amorphous indium gallium oxide with an atomic In:Ga ratio of 2:1, O atom (bonded to 2 In and 1 Ga; 3.02 Å from the defect) at an O vacancy holding one H (charge -1; as H on metal; the missing O was bonded to 2 In and 1 Ga; nearest metals In at 1.9 Å, In at 2.0 Å, Ga at 2.8 Å, In at 3.4 Å and In at 3.4 Å); r²SCAN (remark: not checked against measurements; a learned potential made the glass; it may ionize in a larger cell; metals trap two of the electrons, and in HSE06 such forms are almost never as stable as charge +1; includes a lasting rearrangement of the glass; without the cell's charged background, about 0.2 eV higher per unit of positive charge; with the core hole its sign may differ); initial-state O 1s binding-energy shift (relative to its element's mean in the defect-free film) -0.33 eV; initial-state O 1s binding-energy shift (relative to the same atom without the defect) 0.12 eV
amorphous oxide with a metal composition of In:Ga:Zn = 2:1:3, O atom (bonded to 3 In and 1 Ga; 3.00 Å from the defect) at an O vacancy holding one H (charge -1; as H on metal; the missing O was bonded to 1 Ga and 3 Zn; nearest metals Ga at 1.8 Å, Zn at 1.9 Å, Zn at 2.5 Å, Zn at 2.9 Å and Zn at 3.3 Å); r²SCAN (remark: not checked against measurements; a learned potential made the glass; it may ionize in a larger cell; metals trap two of the electrons, and in HSE06 such forms are almost never as stable as charge +1; without the cell's charged background, about 0.2 eV higher per unit of positive charge; with the core hole its sign may differ); initial-state O 1s binding-energy shift (relative to its element's mean in the defect-free film) 0.17 eV; initial-state O 1s binding-energy shift (relative to the same atom without the defect) 0.03 eV